First-principles data

Q: What does LDA give for Li12BiSb3 (space group Pm-3m, cubic)?
A: The bulk modulus is 37 GPa.